Calculations on a Zn atom (bonded to 4 O; 3.32 Å from the defect) at an O vacancy (charge +2; the missing O was bonded to 2 In and 1 Ga; nearest metals Ga at 2.1 Å, In at 2.2 Å, In at 2.3 Å, In at 3.2 Å and Zn at 3.3 Å) in amorphous In-Ga-Zn oxide (In:Ga:Zn = 3:1:1) with LAK on r²SCAN geometries (remark: such values missed their lab check; a learned potential made the glass; includes a lasting rearrangement of the glass) yield a ⁶⁷Zn NQCC (C_Q) of 28.0 MHz. With HSE06 on r²SCAN geometries, we obtain for a Zn atom (bonded to 4 O; 3.07 Å from the defect) at an O vacancy (charge +2; the missing O was bonded to 1 In, 2 Ga and 1 Zn; nearest metals In at 2.1 Å, Zn at 2.3 Å, Ga at 2.4 Å, Ga at 2.4 Å and In at 2.8 Å) in amorphous 1:3:2 indium-gallium-zinc oxide (remark: such values missed their lab check; a learned potential made the glass) a ⁶⁷Zn NQCC (C_Q) of 19.3 MHz. Calculations on a Zn atom (bonded to 4 O at 1.88 to 2.11 Å) in amorphous In-Ga-Zn oxide (In:Ga:Zn = 2:3:1) (defect-free, quenched sample 7) with LAK on r²SCAN geometries (remark: such values missed their lab check; a learned potential made the glass) yield a ⁶⁷Zn NQCC (C_Q) of 24.7 MHz. With LAK on r²SCAN geometries, we obtain for a Zn atom (bonded to 3 O and 1 H; to 3 O without the defect; 1.79 Å from the defect) at interstitial H (charge -1; as H on metal; nearest metals Zn at 1.7 Å, Zn at 1.8 Å, Zn at 1.9 Å, Zn at 2.6 Å and Zn at 3.3 Å) in amorphous Ga-Zn oxide (Ga:Zn = 1:2) (remark: such values missed their lab check; a learned potential made the glass; usually not the lowest form at this charge) a ⁶⁷Zn NQCC (C_Q) of 22.2 MHz. With DFT (r2SCAN), we obtain for a Zn atom (bonded to 4 O; to 5 O without the defect; 2.38 Å from the defect) at an O vacancy holding one H (charge +1; as H on metal; the missing O was bonded to 1 In and 3 Zn; nearest metals Zn at 2.1 Å, Zn at 2.2 Å, Zn at 2.4 Å, In at 2.4 Å and Zn at 3.1 Å) in amorphous In-Zn mixed oxide with a molar In-to-Zn ratio of 1:5 (remark: such values missed their lab check; a learned potential made the glass) a ⁶⁷Zn NQCC (C_Q) of 34.4 MHz and an asymmetry η_Q of the quadrupole coupling tensor of 0.60. With DFT (r2SCAN), we obtain for a Zn atom (bonded to 4 O; to 5 O without the defect; 2.70 Å from the defect) at an O vacancy (charge 0; the missing O was bonded to 1 In and 2 Zn; nearest metals In at 1.3 Å, Zn at 1.7 Å, Zn at 2.7 Å, Zn at 2.8 Å and Zn at 3.2 Å) in amorphous 5:1:6 indium-gallium-zinc oxide (remark: such values missed their lab check; a learned potential made the glass; includes a lasting rearrangement of the glass; the sign means little, as η is near 1) a ⁶⁷Zn NQCC (C_Q) of -21.2 MHz and an asymmetry η_Q of the quadrupole coupling tensor of 0.94. Calculations on a Zn atom (bonded to 4 O at 1.91 to 2.16 Å) (the higher in coupling of 2 such) in amorphous Ga-Zn mixed oxide with a molar Ga-to-Zn ratio of 1:5 (no defects, quench #6) with LAK on r²SCAN geometries (remark: such values missed their lab check; a learned potential made the glass; the sign means little, as η is near 1) yield a ⁶⁷Zn NQCC (C_Q) of 30.4 MHz. Calculations on a Zn atom (bonded to 4 O; 2.33 Å from the defect) at interstitial H (charge -1; as a hydroxyl; nearest metals Zn at 2.1 Å, Zn at 2.3 Å, Zn at 2.4 Å, In at 2.5 Å and In at 2.7 Å) in amorphous 2:1:3 indium-gallium-zinc oxide with HSE06 on r²SCAN geometries (remark: such values missed their lab check; a learned potential made the glass; the structure isn't a minimum in HSE06; metals trap two of the electrons, and in HSE06 such forms are almost never as stable as charge +1; includes a lasting rearrangement of the glass) yield a ⁶⁷Zn NQCC (C_Q) of 28.2 MHz. Calculations on a Zn atom (bonded to 4 O; 2.75 Å from the defect) at interstitial H (charge -1; as H on metal; nearest metals In at 1.8 Å, Zn at 2.5 Å, Zn at 2.6 Å, Zn at 2.7 Å and Zn at 3.2 Å) in amorphous In-Zn mixed oxide with a molar In-to-Zn ratio of 1:3 with LAK on r²SCAN geometries (remark: such values missed their lab check; a learned potential made the glass; usually not the lowest form at this charge) yield a ⁶⁷Zn NQCC (C_Q) of -21.8 MHz. With r²SCAN with semicore states, we obtain for a Zn atom (bonded to 4 O at 1.96 to 2.06 Å) in amorphous 2:1:2 indium-gallium-zinc oxide (no defects, quench #5) (remark: such values missed their lab check; a learned potential made the glass) a ⁶⁷Zn NQCC (C_Q) of 39.1 MHz. With LAK on r²SCAN geometries, we obtain for a Zn atom (neighbours O at 1.95, 1.99, 2.11 and 2.26 Å; nearest metal Ga at 3.04 Å; 3.37 Å from the defect) at an O vacancy (charge +2; the missing O was bonded to 2 Ga and 2 Zn; nearest metals Ga at 1.8 Å, Ga at 2.0 Å, Zn at 2.1 Å, Zn at 2.6 Å and Zn at 3.4 Å) in amorphous Ga-Zn oxide (Ga:Zn = 1:1) (remark: such values missed their lab check; a learned potential made the glass; the sign means little, as η is near 1) a ⁶⁷Zn NQCC (C_Q) of -29.5 MHz and an asymmetry η_Q of the quadrupole coupling tensor of 0.97. With LAK on r²SCAN geometries, we obtain for a Zn atom (bonded to 4 O and 1 H; to 4 O without the defect; 2.06 Å from the defect) at interstitial H (charge -1; as H on metal; nearest metals Zn at 1.9 Å, In at 2.0 Å, Zn at 2.1 Å, Zn at 2.8 Å and In at 3.3 Å) in amorphous In-Zn mixed oxide with a molar In-to-Zn ratio of 2:1 (remark: such values missed their lab check; a learned potential made the glass; usually not the lowest form at this charge) a ⁶⁷Zn NQCC (C_Q) of -11.2 MHz.